With optB88-vdW//rev-vdW-DF2, we obtain for the reaction NbCl5* + SiH3* → NbCl4* + SiH3Cl* on the Si-terminated NbSi2(10-12) surface (remark: this method puts whole depositions too far uphill) a ΔE_r (each adsorbed species calculated separately) of 0.09 eV. With transition-state theory on rev-vdW-DF2//r2SCAN+rVV10, we obtain for the reaction C4H4N* + H2O → pyrrole + OH* at a full inhibitor layer of pyrrole (bound by pyrrole + OH* → C4H4N* + H2O; 3.3 per nm²) on amorphous HfO2 surface with an OH density of 6.7 nm⁻² (lateral cell area 1.19 nm², under 10 Pa of gas) (remark: r2SCAN+rVV10 missed its lab check on layers' densities and losses; a higher saddle may lie on the way; one patch of a glass that a learned potential made; the loss may only thin the layer) a base-10 logarithm of the per-site net rate in s⁻¹ at 150 °C, assuming no competing reactions of 3.8, a base-10 logarithm of the per-site net rate in s⁻¹ at 250 °C, assuming no competing reactions of 3.1, a base-10 logarithm of the per-site net rate in s⁻¹ at 350 °C, assuming no competing reactions of 2.6 and a base-10 logarithm of the per-site net rate in s⁻¹ at 450 °C, assuming no competing reactions of 2.3. With r2SCAN+rVV10, we obtain for centrosymmetric orthorhombic (Pbcn) HfO2 with Y dopants on 3.12% and Nb dopants on 3.12% of the metal sites (relaxed lattice parameters and positions (zero stress), one Hf30YNbO64 SQS, no configurational averaging) a volume per cation of 36.53 Å3. Calculations on the gas-phase reaction MoOBr4 → MoBr4 + O with rev-vdW-DF2//PBE0-D3(BJ) (remark: not checked against measurements) yield an enthalpy of reaction at 298 K of 543.8 kJ/mol. With rev-vdW-DF2, we obtain for the reaction Si2H6* + F* → SiH3SiH2* + HF* on Si-terminated Mo5Si3(110) (remark: an earlier saddle may be higher; a reactant or product has no intact minimum) a silicon-hydrogen distance in the activated complex (bond being broken) of 2.05 Å, a transition-state H–F distance for the bond being formed of 1.11 Å, a ν‡ (magnitude of the imaginary frequency, fixed slab) of 603 1/cm and a net adsorbate charge at the transition state from Bader analysis of -0.61 e. With ωB97M-V//ωB97X-D3(BJ), we obtain for the gas-phase reaction Hf(MeCp)2(CH3)2 + Si(NH2)4 → Hf(NHSi(NH2)3)(MeCp)2(CH3) + CH4 (second reactant: a molecular model of an amino group; surface modeled: silicon nitride) (remark: not checked against measurements) a Δ‡H at 298 K (singlet PES, referenced to separated reactants) of 63.2 kJ/mol. With ωB97M-V//ωB97X-D3(BJ), we obtain for the ZrBr⁻ + O dissociation channel of electron attachment to an isolated ZrOBr molecule (remark: not checked against measurements) a reaction threshold energy from thermochemistry at 0 K of 6.60 eV. With DFT (r2SCAN), we obtain for an O atom (bonded to 2 In and 2 Zn; 3.64 Å from the defect) at interstitial H (charge -1; as H on metal; nearest metals Ga at 1.6 Å, In at 2.2 Å, Ga at 3.0 Å, Zn at 3.0 Å and Ga at 3.3 Å) in amorphous In-Ga-Zn oxide (In:Ga:Zn = 2:3:1) (remark: such values missed their lab check; a learned potential made the glass; usually not the lowest form at this charge; includes a lasting rearrangement of the glass; the sign means little, as η is near 1) an oxygen-17 quadrupolar coupling C_Q of -1.45 MHz and an EFG tensor asymmetry of 0.94. With r2SCAN+rVV10, we obtain for the reaction Y* + TiCl4(g) → [1 Ti in Y's place, with 1 Cl adsorbed]* + YCl3(g) at a top Y atom (originally bonded to 5 O) on bare bixbyite Y2O3(111) (1.94 nm² cell) (remark: not checked against measurements) a conversion reaction energy of -1.62 eV. Calculations on the gas-phase reaction Ir(C5Me5)(chd) + NH3 → Ir(NH2)(chd) + C5Me5H (chd: 1,3-cyclohexadiene) with transition-state theory on r2SCAN-D4//PBE0-D3(BJ) (remark: not checked against measurements; the saddle lies below the separated products; the barrier from the reactants' complex may be much higher) yield a log10 of the effective first-order rate constant in s⁻¹ for 100 Pa of coreactant at 200 °C of -14.7, a log10 of the effective first-order rate constant in s⁻¹ for 100 Pa of coreactant at 300 °C of -11.8 and a log10 of the effective first-order rate constant in s⁻¹ for 100 Pa of coreactant at 400 °C of -9.8. Calculations on the gas-phase ion-pair formation e⁻ + 4-NCC6H4NH2 → C7H5N2⁺ (SMILES N#Cc1ccc([NH])cc1) + H⁻ + e⁻ (parent molecule: 4-aminobenzonitrile) with B2GP-PLYP-D3(BJ)//ωB97X-D3(BJ) (remark: not checked against measurements) yield a reaction threshold energy from thermochemistry at 0 K of 11.91 eV. With optB88-vdW//rev-vdW-DF2, we obtain for the surface reaction CCCCHO_ads → CCCCO_ads + H_ads on single-crystal Ru(10-11) (remark: the same calculation in rev-vdW-DF2 missed its lab check) an energy barrier for the surface reaction from the adsorbed initial state of 0.87 eV.